Calculated properties

Within DFT-HSE06, Mo6CoRh in Pm-3 is found to have a net magnetic moment of 0.43 μB per atom. Within rVV10, Pt on the Ti site in titanium trisulphide in P2_1/m (1 out of 8) is found to have a lattice constant a of 4.995 Å, a lattice constant b of 3.505 Å, a lattice constant c of 8.967 Å, a mean distance from the doped site to its 8 nearest neighbours of 2.702 Å and a change in volume per atom of 2.440 %. Within DFT-PBEsol, an Ag4CuIn(11-20) slab in P3m1 (film 5.9 angstroms in thickness) is found to have a surface energy of 0.93 J/m². A neutral Cu vacancy defect in Ag2CuS4Si in I-4 (32-atom supercell) was studied in DFT (LDA) (remark: doubtful: the average over energy may be far from the value at the Fermi level itself, and can even change the other way), where its density of states within about 0.4 eV of the Fermi level equals 0.598 states/eV per atom. Within DFT-HSE06, the (010) surface of Ga4NP2As in Cm (3.7 Å film) is found to have an ionization potential of 6.20 eV. Zn on the Si site (site 2 of 3) in beta′-Mg9Si5 (1 out of 10) was studied in DFT (LDA), where its density of states within about 0.4 eV of the Fermi level equals 0.233 states/eV per atom. Within DFT-HSE06, Fe on the Ca site in infinite-layer CaCuO2 (1 out of 8) (remark: doubtful: the k-mesh, or the interpolation on it, may be too coarse) is found to have a net spin moment of the cell of 1.997 μB. Fe5AgPt3Ni in Pmm2 was studied in DFT-HSE06, where its calculated band gap equals 0.00 eV. Within DFT-r2SCAN, a Sn2SrTe3(010) slab in C2/m (film 13.7 angstroms in thickness) is found to have a mean distance to the nearest neighbour of 3.098 Å, a distance between the film's outermost nuclei of 11.85 Å and a shortest distance between two atoms of 3.058 Å. Within DFT (LDA), Al on the Sn site (site 2 of 3) in ordered Sn0.3Ge0.1Si0.6 in R3m (1 out of 12) (remark: doubtful: it includes the strain energy of another functional's geometry) is found to have a substitution energy of -0.01 eV. HfZrAsP in P-3m1 was studied in DFT-HSE06, where its calculated band gap equals 0.00 eV. Within DFT-r2SCAN, an AsSc4Se4(110) slab in I4/m (film 18.0 angstroms in thickness) is found to have a work function of 3.72 eV.